Simulation summary

IrZn2BiO8 (space group Cmmm) was studied in r²SCAN, where its enthalpy of formation equals -0.99 eV per atom.
LaBa2SbO6 (space group C2/m) was studied in r²SCAN, where its enthalpy of formation equals -2.86 eV per atom.
Within r2SCAN+U, Mn3TiP4O16 (space group Pm) is found to have an enthalpy of formation of -2.49 eV per atom.
Within r²SCAN, In14GaBi (space group P4/mmm) is found to have an enthalpy of formation of 0.03 eV per atom.
IrMnSrAs2 (space group I-4m2) was studied in r²SCAN, where its enthalpy of formation equals -0.76 eV per atom.
Within r²SCAN, RhZr6Se2 (space group P-62m) is found to have an enthalpy of formation of -0.87 eV per atom.
Ir6Zr2B (space group P4/mmm) was studied in r²SCAN, where its enthalpy of formation equals -0.79 eV per atom.
Ru3Ti5 (space group P4/mmm) was studied in r²SCAN, where its enthalpy of formation equals -0.64 eV per atom.
Within r2SCAN+rVV10, TlSrPSe4 (space group P21/m) is found to have an enthalpy of formation of -0.92 eV per atom.
PuAgLiS3 (space group P21/m) was studied in r²SCAN, where its enthalpy of formation equals -1.31 eV per atom.
Within r2SCAN+rVV10, C2H6N8O4 (space group P-1) is found to have an enthalpy of formation of -0.07 eV per atom.
Within r²SCAN, InBaGe (space group P63/mmc) is found to have an enthalpy of formation of -0.62 eV per atom.
Sn2Pd3 (space group Ibam) was studied in r²SCAN, where its enthalpy of formation equals -0.42 eV per atom.
Zn4CuRu (space group C2/m) was studied in r²SCAN, where its enthalpy of formation equals -0.10 eV per atom.
Within r²SCAN, NbRhZn2 (space group F-43m) is found to have an enthalpy of formation of -0.33 eV per atom.
Within r²SCAN, Pt3MgSr2Sb4 (space group P-4m2) is found to have an enthalpy of formation of -0.85 eV per atom.
Within r2SCAN+rVV10, N4H18Te2O10F6S2 (space group P1) is found to have an enthalpy of formation of -1.19 eV per atom.
Within r²SCAN, NaNbF6 (space group R-3) is found to have an enthalpy of formation of -3.36 eV per atom.
Ta2NiF12 (space group P-1) was studied in r2SCAN+U+rVV10, where its enthalpy of formation equals -3.26 eV per atom.
Within r²SCAN, Ga3AgY2 (space group Fmmm) is found to have an enthalpy of formation of -0.66 eV per atom.
Sc8GeAs3Se4 (space group R-3m) was studied in r²SCAN, where its enthalpy of formation equals -1.69 eV per atom.
RuMnLaGe2 (space group I-4m2) was studied in r²SCAN, where its enthalpy of formation equals -0.68 eV per atom.
CaZn2AlSi (space group Imm2) was studied in r²SCAN, where its enthalpy of formation equals -0.37 eV per atom.
Within r²SCAN, YBa2B18 (space group P4/mmm) is found to have an enthalpy of formation of -0.50 eV per atom.